Computed values

TaRuSi [Pnma, orthorhombic], (010) surface, thickness t = 5.8 Å
functional: HSE06 hybrid DFT
calculated band gap: 0.00 eV
observed: bulk TaRuSi (oI36, Ima2): band gap 0 eV (a metal, no gap)

Cr2Co3Ni3 [Fmmm]
functional: r2SCAN meta-GGA
remark: doubtful: the cells may be in different spin or electronic states, so their differences needn't come from the stated change
bulk elastic modulus: 163 GPa

ScZrPSe [R3m, rhombohedral], (11-20) surface, thickness t = 3.7 Å
functional: r2SCAN meta-GGA
average nearest-neighbor distance: 2.507 Å
distance between the top and bottom atomic planes of the slab: 2.548 Å
shortest interatomic contact: 2.457 Å

Pt5Pd3 [P4/mmm, tetragonal], (110) surface, thickness t = 3.9 Å
functional: r2SCAN meta-GGA
γ_surf: 2.01 J m-2

β-MoNi4, (100) surface, thickness t = 11.3 Å
functional: HSE06 hybrid DFT
average DOS within approximately ±0.2 eV of the Fermi level: 0.494 states/eV per atom

NbCrW2Os12 [P3m1, trigonal]
functional: DFT (PBEsol)
average DOS within approximately ±0.4 eV of the Fermi level: 0.848 states/eV per atom
E_mix (ref. NbWOs6 and CrWOs6, both P-3m1): 8.709 meV/atom

AsP3 [R3m, rhombohedral]
functional: r2SCAN+D3(BJ)
average DOS within approximately ±0.4 eV of the Fermi level: 0.176 states/eV per atom

La8As3P3N [R-3m, rhombohedral], neutral phosphorus vacancy (V_P), 30-atom cell, μi = μi(pure element)
functional: BLYP
remark: doubtful: it includes the strain energy of another functional's geometry
defect formation energy: 3.53 eV

Mg2ZnCdS3Se [P4/mmm, tetragonal]
functional: r2SCAN meta-GGA
atomic volume: 18.8 Å³/atom

Sr2UCuAgS5 [Cm, monoclinic]
functional: optPBE-vdW
remark: doubtful: it includes the strain energy of another functional's geometry
E_f: -1.49 eV/atom

Ti3Se [I-4, tetragonal]
functional: r2SCAN meta-GGA
E_f: -0.72 eV/atom

Sb4Te3 [C2/m, monoclinic], iodine substitutional on tellurium (I_Te) (site 2 of 3), sublattice concentration 1/18
functional: rev-vdW-DF2
calculated energy separation between the highest filled and lowest empty states: 0.000 eV

InBi [P4/nmm], Te substituting for Bi, 1 in 16
functional: HSEsol
average DOS within approximately ±0.4 eV of the Fermi level: 0.235 states/eV per atom

SrPdP [P-6m2], neutral Pd interstitial, 24-atom cell
functional: SCAN+rVV10
remark: doubtful
average DOS within approximately ±0.4 eV of the Fermi level: 0.397 states/eV per atom

Cu2In2TeS3 [C2]
functional: optPBE-vdW
atomic volume: 24.3 Å³/atom

Ca6Pt5Ag, (010)-oriented film, ~7 Å slab cut parallel to the {110} planes of the cubic parent structure
functional: r2SCAN meta-GGA
calculated band gap: 0.00 eV

Ba2YHfO6 [Fm-3m]
functional: DFT (PBEsol)
average DOS within approximately ±0.4 eV of the Fermi level: 0.802 states/eV per atom

YBO2Se [Cmc2_1, orthorhombic], (100) surface, thickness t = 5.6 Å
functional: r2SCAN meta-GGA
E_vac − E_CBM: 1.89 eV

Li2HfBr6 [P-31m, trigonal], freestanding sheet, 1 layer thick
functional: r2SCAN+D3(BJ)
E_f: -1.84 eV/atom

CrPdAs [P-62m, hexagonal]
functional: DFT (PBEsol)
net magnetic moment μ: 0.97 μB/atom

K2NaAg3C6N6 [P-31m, trigonal], neutral native silver interstitial (Ag_i), 54-atom supercell
functional: DFT-LDA
calculated maximum bandgap in the neighbourhood of the Fermi energy: 2.069 eV
calculated energy separation between the highest filled and lowest empty states: 0.000 eV

LaScAu4In2 [R-3m, rhombohedral], cadmium substitutional on gold (Cd_Au) (14-fold site), sublattice concentration 1/16
functional: HSE06 hybrid DFT
substitution energy: 0.57 eV

La3NPSb [P2_1/m, monoclinic], (001) surface, thickness t = 9.2 Å
functional: DFT (PBEsol)
WF: 2.91 eV

ordered AlP0.5As0.5 [P3m1, trigonal], neutral native arsenic interstitial (As_i), 64-atom cell, μi = μi(pure element)
functional: DFT (PBEsol)
defect formation energy: 2.99 eV

Bi4P4Te3S [Pm, monoclinic]
functional: DFT (PBEsol)
D_calc: 7.389 g/cc
average nearest-neighbor distance: 2.689 Å
cell length a: 8.068 Å
lattice parameter b: 3.850 Å
c: 9.945 Å
β angle of the conventional unit cell: 90.44 °

TiTaZnC [R3m], (11-20) surface, 9.2 Å film
functional: HISS+SOC
average DOS within approximately ±0.2 eV of the Fermi level: 0.332 states/eV per atom

InAl4P3Sb2 [Cm, monoclinic], carbon substitutional on phosphorus (C_P) (site 3 of 3), sublattice concentration 1/9
functional: r2SCAN meta-GGA
calculated maximum bandgap in the neighbourhood of the Fermi energy: 0.773 eV
calculated energy separation between the highest filled and lowest empty states: 0.000 eV

CaMn2Sb2 [P-3m1, trigonal], (11-20) surface, thickness t = 6.3 Å
functional: DFT (PBEsol)
remark: not the ground state
WF: 3.86 eV

Y2HfPt3Si4 [P-4m2], neutral Hf interstitial, 30-atom cell
functional: DFT (PBEsol)
average DOS within approximately ±0.4 eV of the Fermi level: 0.452 states/eV per atom

Rh2AgAuP4O16 [C2/m, monoclinic]
functional: MACE-MPA-0 (machine-learned potential)
remark: doubtful: the cell and its end members may not have kept one structure
E_mix (ref. RhAgP2O8 and RhAuP2O8, both C2/m): -0.545 meV/atom

Ta2MoRh9 [P4/mmm, tetragonal], neutral rhodium vacancy (V_Rh) (site 2 of 4), 48-atom cell, μi = μi(pure element)
functional: DFT (PBEsol)
defect formation energy: 2.97 eV

YCu2Si2, (100)-oriented film, approximately 8 Å thick, with Au on the outermost Cu sites
functional: r2SCAN meta-GGA
WF: 4.40 eV